Computed values

Within r2SCAN, MnTl2As2S5 [Cmce, no. 64] is found to have a single-crystal elastic constant C44 of 10.4 GPa, a single-crystal elastic constant C55 of 13.3 GPa and a single-crystal elastic constant C66 of 17.3 GPa.
Within r2SCAN, IrCo2Ta2 [P4/mbm, no. 127] is found to have a single-crystal elastic constant C11 of 414 GPa, a single-crystal elastic constant C12 of 183 GPa, a single-crystal elastic constant C13 of 186 GPa, a single-crystal elastic constant C33 of 399 GPa, a single-crystal elastic constant C44 of 141 GPa and a single-crystal elastic constant C66 of 149 GPa.
Within r2SCAN, HfMnMgS4 [Imma, no. 74] is found to have a single-crystal elastic constant C44 of 35.4 GPa, a single-crystal elastic constant C55 of 35.4 GPa and a single-crystal elastic constant C66 of 13.8 GPa.
Within r2SCAN+rVV10, SnInS3 [P-31m, no. 162] is found to have a single-crystal elastic constant C11 of 107 GPa, a single-crystal elastic constant C12 of 36.6 GPa, a single-crystal elastic constant C13 of 9.6 GPa, a single-crystal elastic constant C33 of 29.5 GPa, a single-crystal elastic constant C44 of 1.0 GPa and a single-crystal elastic constant C15 of 2.7 GPa.
Within r2SCAN, Bi6MgO4(AsO4)4 [P-1] is found to have a single-crystal elastic constant C24 of 5.7 GPa, a single-crystal elastic constant C25 of 0.8 GPa, a single-crystal elastic constant C26 of -0.2 GPa, a single-crystal elastic constant C34 of 12.6 GPa, a single-crystal elastic constant C35 of -7.2 GPa and a single-crystal elastic constant C36 of 7.8 GPa.
Within r2SCAN, Mg3MoN4 [Pmn21] is found to have a single-crystal elastic constant C11 of 224 GPa, a single-crystal elastic constant C12 of 102 GPa, a single-crystal elastic constant C13 of 92.4 GPa, a single-crystal elastic constant C22 of 222 GPa, a single-crystal elastic constant C23 of 91.8 GPa and a single-crystal elastic constant C33 of 157 GPa.
Within r2SCAN, In4Bi3S10 [P-1, no. 2] is found to have a single-crystal elastic constant C44 of 23.0 GPa, a single-crystal elastic constant C55 of 28.3 GPa, a single-crystal elastic constant C66 of 18.1 GPa, a single-crystal elastic constant C14 of 1.6 GPa, a single-crystal elastic constant C15 of -0.1 GPa and a single-crystal elastic constant C16 of -0.2 GPa.
Rh3TmB2 [P6/mmm, no. 191] was studied in r2SCAN, where its single-crystal elastic constant C11 equals 407 GPa, its single-crystal elastic constant C12 equals 121 GPa, its single-crystal elastic constant C13 equals 173 GPa, its single-crystal elastic constant C33 equals 331 GPa and its single-crystal elastic constant C44 equals 110 GPa.
InPdCa2O6 [P21/c, no. 14] was studied in r2SCAN, where its single-crystal elastic constant C11 equals 215 GPa, its single-crystal elastic constant C12 equals 125 GPa, its single-crystal elastic constant C13 equals 106 GPa, its single-crystal elastic constant C22 equals 248 GPa, its single-crystal elastic constant C23 equals 113 GPa and its single-crystal elastic constant C33 equals 239 GPa.
Within r2SCAN+rVV10, SnSiS3 [P21/c, no. 14] is found to have a single-crystal elastic constant C44 of 23.0 GPa, a single-crystal elastic constant C55 of 18.8 GPa, a single-crystal elastic constant C66 of 14.4 GPa, a single-crystal elastic constant C15 of -2.9 GPa, a single-crystal elastic constant C25 of 2.8 GPa and a single-crystal elastic constant C35 of -12.7 GPa.
C5H7N5O6 [P-1, no. 2] was studied in r2SCAN+rVV10, where its single-crystal elastic constant C44 equals 20.5 GPa, its single-crystal elastic constant C55 equals 25.0 GPa, its single-crystal elastic constant C66 equals 15.0 GPa, its single-crystal elastic constant C14 equals -1.7 GPa, its single-crystal elastic constant C15 equals 18.1 GPa and its single-crystal elastic constant C16 equals 6.9 GPa.
Mn4Mg3O7 [Immm, no. 71] was studied in r2SCAN+U, where its single-crystal elastic constant C44 equals 103 GPa, its single-crystal elastic constant C55 equals 69.1 GPa and its single-crystal elastic constant C66 equals 104 GPa.
Au6TiMg5 [Immm, no. 71] was studied in r2SCAN, where its single-crystal elastic constant C11 equals 165 GPa, its single-crystal elastic constant C12 equals 81.7 GPa, its single-crystal elastic constant C13 equals 46.8 GPa, its single-crystal elastic constant C22 equals 121 GPa, its single-crystal elastic constant C23 equals 83.3 GPa and its single-crystal elastic constant C33 equals 160 GPa.
Within r2SCAN, Zn4AuCu4 [I4/mmm, no. 139] is found to have a single-crystal elastic constant C11 of 203 GPa, a single-crystal elastic constant C12 of 76.2 GPa, a single-crystal elastic constant C13 of 127 GPa, a single-crystal elastic constant C33 of 156 GPa, a single-crystal elastic constant C44 of 70.0 GPa and a single-crystal elastic constant C66 of 19.6 GPa.
Mg3Ba2F10 [C2/m, no. 12] was studied in r2SCAN, where its single-crystal elastic constant C44 equals 46.6 GPa, its single-crystal elastic constant C55 equals 34.3 GPa, its single-crystal elastic constant C66 equals 42.1 GPa, its single-crystal elastic constant C15 equals -3.1 GPa, its single-crystal elastic constant C25 equals 2.7 GPa and its single-crystal elastic constant C35 equals 7.1 GPa.
Within r2SCAN, ferroelectric LN is found to have a single-crystal elastic constant C11 of 207 GPa, a single-crystal elastic constant C12 of 61.9 GPa, a single-crystal elastic constant C13 of 68.7 GPa, a single-crystal elastic constant C33 of 240 GPa, a single-crystal elastic constant C44 of 59.1 GPa and a single-crystal elastic constant C14 of 10.9 GPa. As measured, it has a C11 of 202 GPa (single crystal, 298 K), a C12 of 54.72 GPa (single crystal, 299 K), a C13 of 75 GPa (trigonal, single crystal, 293 K, ultrasonic), a C33 of 241.3 GPa (single crystal, congruent composition) and a C44 of 60.1 GPa (trigonal, single crystal, 293 K, ultrasonic).
Within r2SCAN, Ca2Pt2ZnSn3 [Cm] is found to have a single-crystal elastic constant C11 of 107 GPa, a single-crystal elastic constant C12 of 49.0 GPa, a single-crystal elastic constant C13 of 36.8 GPa, a single-crystal elastic constant C22 of 142 GPa, a single-crystal elastic constant C23 of 83.1 GPa and a single-crystal elastic constant C33 of 104 GPa.
WMo3Se2S6 [P3m1] was studied in r2SCAN+rVV10, where its single-crystal elastic constant C11 equals 226 GPa, its single-crystal elastic constant C12 equals 56.0 GPa, its single-crystal elastic constant C13 equals 10.6 GPa, its single-crystal elastic constant C33 equals 49.3 GPa, its single-crystal elastic constant C44 equals 15.7 GPa and its single-crystal elastic constant C14 equals 0.0 GPa.
Within r2SCAN+rVV10, C15H7FO2 [P-1, no. 2] is found to have a single-crystal elastic constant C11 of 17.5 GPa, a single-crystal elastic constant C12 of 8.1 GPa, a single-crystal elastic constant C13 of 8.6 GPa, a single-crystal elastic constant C22 of 26.9 GPa, a single-crystal elastic constant C23 of 8.6 GPa and a single-crystal elastic constant C33 of 34.7 GPa.
Cu2BiBa2S5 [C2/m, no. 12] was studied in r2SCAN, where its single-crystal elastic constant C44 equals 24.0 GPa, its single-crystal elastic constant C55 equals 26.9 GPa, its single-crystal elastic constant C66 equals 36.2 GPa, its single-crystal elastic constant C15 equals -6.4 GPa, its single-crystal elastic constant C25 equals -3.5 GPa and its single-crystal elastic constant C35 equals -3.8 GPa.
Within r2SCAN, NaSn2P3O12 [R-3, no. 148] is found to have a single-crystal elastic constant C15 of -1.2 GPa.
NbLaSr2O6 [C2/m, no. 12] was studied in r2SCAN, where its single-crystal elastic constant C44 equals 68.7 GPa, its single-crystal elastic constant C55 equals 63.1 GPa, its single-crystal elastic constant C66 equals 18.4 GPa, its single-crystal elastic constant C15 equals 5.2 GPa, its single-crystal elastic constant C25 equals -10.2 GPa and its single-crystal elastic constant C35 equals -22.1 GPa.
Sn3CaSr6N2 [Cmmm, no. 65] was studied in r2SCAN, where its single-crystal elastic constant C44 equals 31.3 GPa, its single-crystal elastic constant C55 equals 32.1 GPa and its single-crystal elastic constant C66 equals 31.9 GPa.
HfTe5 [Cmcm] was studied in r2SCAN+rVV10, where its single-crystal elastic constant C11 equals 88.7 GPa, its single-crystal elastic constant C12 equals 4.9 GPa, its single-crystal elastic constant C13 equals 23.1 GPa, its single-crystal elastic constant C22 equals 30.9 GPa, its single-crystal elastic constant C23 equals 5.0 GPa and its single-crystal elastic constant C33 equals 73.4 GPa.